formula & space group & case & functional & calculated band gap [eV] & experiment \\
\hline
hexagonal ZnTe & P6₃mc & ε_biax = +2% in the (0001) plane & HSE06@PBE & 1.89 & unstrained ZnTe (F-43m): band gap = 2.3 eV (300 K) \\
monoclinic C₁₂H₆Se₆ & C2/c & at p = 2 GPa & r2SCAN+D4 & 0.86 & - \\
C2H6Hg & P21/c & at 2 GPa & HSE06+D3 & 4.92 & - \\
orthorhombic ordered CsCaAs₀.₂₅P₀.₂₅Sb₀.₅ & Aem2 & at p = 1.5 GPa & HSE06 & 2.37 & - \\
MoZrTi2O8 & P422 & - & r²SCAN & 0.46 & - \\
beta′-TiCu₄ & - & - & SCAN & 0.00 & - \\
tetragonal CdYPd₅AsP & P4mm & - & r²SCAN & 0.00 & - \\
orthorhombic Hg₃PbS₂Se₂ & Cmm2 & - & HLE17 & 0.97 & - \\
triclinic CsH₅P₂O₈ & P1̄ & +3% (100) biaxial strain, out-of-plane dimension fixed & HSE06 & 7.50 & - \\
rhombohedral SiCl₃ & R3̄ & at p = 1.5 GPa & HSEsol & 6.11 & - \\
trigonal ordered Cd₀.₇₅Zn₀.₂₅S₀.₇₅Te₀.₂₅ & P3m1 & - & HSE06 & 0.62 & - \\
trigonal In₃Al₃P₂As₄ & P3m1 & ε_biax = +1.5% in the (0001) plane & HSE06 & 1.32 & - \\
Ni2Cu7Sn3 & P3m1 & at 20 GPa & OFR2 & 0.00 & - \\
orthorhombic ordered Hf₀.₅Ti₀.₅VGe & Cmcm & - & r²SCAN & 0.00 & - \\
InAl2GaAs2Bi2 & Cm & on the lattice of InAl2GaAs2Sb2 & B3LYP & 0.71 & - \\
tetragonal Pt₂Si₃ & P4̄c2 & - & PBEsol & 0.00 & - \\